| Crystal | Symmetry | Method | Optical permittivity ε_opt | Refraction index | Refractive index anisotropy (Δn) | Below-gap reflectance | Electronic contribution to the polarizability [Å³ per formula unit] |
|---|---|---|---|---|---|---|---|
| BaAl4O7 | C2/c, No. 15 | HSE06 hybrid DFT | 2.64 | 1.63 | 0.034 | 0.057 | 14.0 |